When Rh on Ga's site in wurtzite GaN in P63mc (charge -1, spin 3/2, about C3v symmetry) is calculated with PBEsol on HSE06 geometries, the total gallium spin population is 0.19 electrons, the total nitrogen spin population is 0.95 electrons and the total rhodium spin population is 1.86 electrons.